[G0W0@ωB97X-D3(BJ)//ωB97X-D3(BJ)] gaseous Mo(cod)(CO)2, name: dicarbonyl(1,5-cyclooctadiene)molybdenum (remark: not checked against measurements): ionisation energy of occupied level 19, counted from the highest, degenerate levels grouped = 17.6 eV, ionisation energy of occupied level 20, counted from the highest, degenerate levels grouped = 18.3 eV, ionisation energy of occupied level 21, counted from the highest, degenerate levels grouped = 19.6 eV, ionisation energy of occupied level 22, counted from the highest, degenerate levels grouped = 21.6 eV, ionisation energy of occupied level 23, counted from the highest, degenerate levels grouped = 22.1 eV, ionisation energy of occupied level 24, counted from the highest, degenerate levels grouped = 24.4 eV
[G0W0@ωB97X-D3(BJ)//ωB97X-D3(BJ)] gaseous MoCp(NH2)2, name: diamido(cyclopentadienyl)molybdenum (remark: not checked against measurements; a ground state's spin is unsure): ionisation energy of occupied level 19, counted from the highest, degenerate levels grouped = 15.6 eV, ionisation energy of occupied level 20, counted from the highest, degenerate levels grouped = 17.8 eV, ionisation energy of occupied level 21, counted from the highest, degenerate levels grouped = 18.3 eV, ionisation energy of occupied level 22, counted from the highest, degenerate levels grouped = 22.8 eV, ionisation energy of occupied level 23, counted from the highest, degenerate levels grouped = 24.8 eV, ionisation energy of occupied level 24, counted from the highest, degenerate levels grouped = 27.2 eV
[G0W0@ωB97X-D3(BJ)//ωB97X-D3(BJ)] gaseous Fe(NO)2, name: dinitrosyliron (remark: not checked against measurements; spin-contaminated): ionisation energy of occupied level 19, counted from the highest, degenerate levels grouped = 34.6 eV, ionisation energy of occupied level 20, counted from the highest, degenerate levels grouped = 35.8 eV
[G0W0@ωB97X-D3(BJ)//ωB97X-D3(BJ)] gaseous InMe(NHtBu), name: (tert-butylamido)(methyl)indium (remark: not checked against measurements): ionisation energy of occupied level 19, counted from the highest, degenerate levels grouped = 24.0 eV, ionisation energy of occupied level 20, counted from the highest, degenerate levels grouped = 24.2 eV, ionisation energy of occupied level 21, counted from the highest, degenerate levels grouped = 26.8 eV
[G0W0@ωB97X-D3(BJ)//ωB97X-D3(BJ)] gaseous RuF2Cl, name: chlorodifluororuthenium (remark: not checked against measurements): ionisation energy of occupied level 19, counted from the highest, degenerate levels grouped = 17.5 eV, ionisation energy of occupied level 20, counted from the highest, degenerate levels grouped = 24.9 eV, ionisation energy of occupied level 21, counted from the highest, degenerate levels grouped = 35.9 eV, ionisation energy of occupied level 22, counted from the highest, degenerate levels grouped = 36.5 eV
[G0W0@ωB97X-D3(BJ)//ωB97X-D3(BJ)] gaseous Ir(NMe2)2, name: bis(dimethylamido)iridium (remark: not checked against measurements): ionisation energy of occupied level 19, counted from the highest, degenerate levels grouped = 22.8 eV, ionisation energy of occupied level 20, counted from the highest, degenerate levels grouped = 27.4 eV
[G0W0@ωB97X-D3(BJ)//ωB97X-D3(BJ)] gaseous Cr(CO)4(PMe3), name: tetracarbonyl(trimethylphosphine)chromium (remark: not checked against measurements): ionisation energy of occupied level 19, counted from the highest, degenerate levels grouped = 17.8 eV, ionisation energy of occupied level 20, counted from the highest, degenerate levels grouped = 18.3 eV, ionisation energy of occupied level 21, counted from the highest, degenerate levels grouped = 18.3 eV, ionisation energy of occupied level 22, counted from the highest, degenerate levels grouped = 18.8 eV, ionisation energy of occupied level 23, counted from the highest, degenerate levels grouped = 23.1 eV, ionisation energy of occupied level 24, counted from the highest, degenerate levels grouped = 24.9 eV
[G0W0@ωB97X-D3(BJ)//ωB97X-D3(BJ)] gaseous WCl5(SMe), name: pentachloro(methanethiolato)tungsten (remark: not checked against measurements): ionisation energy of occupied level 19, counted from the highest, degenerate levels grouped = 25.8 eV